Cl on O's site next to N on O's site in monoclinic ZrO2 [P21/c] (charge -1, spin 1/2, on the O site with 4 Zr at a mean 2.21 Å and the O site with 3 Zr at a mean 2.09 Å, about C1 symmetry, nucleus: Zr with 6 O at 2.10 to 2.28 Å and 1 Cl at 2.42 Å, with the most spin) was studied in DFT-HSE06 (remark: hardly checked against measurements for such a metal; much of the isotropic part may be the PAW potential's error; the isotropic part is numerically unsure by about 3 MHz; the orbital term is left out, and may be large; the isotropic part lacks core polarization), where its smallest-magnitude principal value of the ⁹¹Zr hyperfine tensor equals 40.9 MHz, its ⁹¹Zr principal hyperfine coupling constant of intermediate magnitude equals 61.6 MHz and its ⁹¹Zr principal hyperfine coupling constant of largest magnitude equals 82.2 MHz.